formula  space group  system  method  remark  result
C10H8Br2F2Sb2Pt  No. 2  -1% biaxial strain in the (100) plane  HSE06+D3  -  atomic volume 13.9 Å3/atom
Ge1 Li2 Mg1 Te4  No. 82  -  HSE12  -  atomic volume 31.1 Å3/atom
Mo4Ru2NiAl9  P4mm  -  r2SCAN  -  density of states within about 0.4 eV of the Fermi energy 0.447 states/eV per atom
Nb1 Sb1 Ti1 Zr1  No. 139  -  PBEsol  -  atomic volume 19.0 Å3/atom
cadmium dolomite (MgCdC2O6)  -  -1.5% uniaxial strain along [11-20]  r2SCAN  -  energy relative to the unstrained structure 1.333 meV atom⁻¹; applied uniaxial stress (σ > 0 for tension) -2.580 GPa
InAl5N6  P3m1  -2% biaxial strain in the (0001) plane  r2SCAN  -  calculated direct gap E_g,dir 1.641 eV
Au4 In3 Sb2 Sn3  No. 160  +1% biaxial strain in the (0001) plane, other dimensions held  HSE06  -  density of states within about 0.4 eV of the Fermi energy 0.384 states/eV per atom
Mg2 Nb1 O3  No. 12  -  LAK  doubtful: a missing or small moment may come from starting with too little spin, or none  density of states within about 0.4 eV of the Fermi energy 0.328 states/eV per atom
Ag6 As1 P1 S8  No. 6  on the lattice of Ag6AsPSe8  PBEsol  -  average electron effective mass 0.14 mₑ
I4 Sr1 V1  No. 10  -  LDA  -  total magnetic moment per atom 0.50 μB/atom
Al2 S1 Te2  No. 44  -  mBEEF  -  enthalpy of formation -0.78 eV atom⁻¹
AlInSi2S6  P312  -  HSE06+D3  -  calculated E_gap 2.74 eV
Al3 Pt1 W2  No. 166  on the lattice of Ta2PtAl3  r2SCAN  -  density of states within about 0.2 eV of the Fermi energy 0.432 states/eV per atom
Nb1 V5  No. 164  -1% uniaxial strain along [0001]  r2SCAN  -  mean transverse normal strain 0.415 %
O4 Rb3 Re1  No. 44  +2.4% uniaxial strain along [001]  r2SCAN  -  atomic volume 22.4 Å3/atom
Ca1 O6 Sr1 Zr2  No. 121  at 4 GPa  r2SCAN  -  unit cell dimension a 5.655 Å; lattice parameter c 8.278 Å; ρ 5.095 g/cm3; mean distance to the closest neighbouring atom 2.164 Å; Zr-site bond length averaged over the 6 nearest neighbours 2.076 Å
Co1 Cu1 S4 Sn1  No. 74  -  BEEF-vdW  -  atomic volume 18.5 Å3/atom
C8H5BrN2O6  P-1  -  LDA  doubtful: it includes the strain energy of another functional's geometry  enthalpy of formation -0.35 eV atom⁻¹
C2 Cu1 Tb1  No. 38  -  PBEsol  -  enthalpy of formation -0.08 eV atom⁻¹
Pb3 Se2 Te2 Zn1  No. 65  -  r2SCAN  -  ρ 7.702 g/cm3; mean distance to the closest neighbouring atom 2.968 Å; unit cell dimension a 8.728 Å; unit cell dimension b 12.82 Å; lattice parameter c 4.239 Å; Zn-site bond length averaged over the 6 nearest neighbours 2.984 Å
Cr1 Ni4 Y1  No. 216  -  rMS-RPBEl  -  calculated E_gap 0.00 eV
Ge2 Mn1 Pd1 Sr1  No. 119  -  PBEsol  -  calculated E_gap 0.00 eV
C18H10Cl2O2Se2  P-1  -  MACE-MPA-0+D3(BJ) (machine-learned potential)  -  atomic volume 12.0 Å3/atom
Ag1 W4  No. 87  -  r2SCAN+SOC  -  enthalpy of formation 0.52 eV atom⁻¹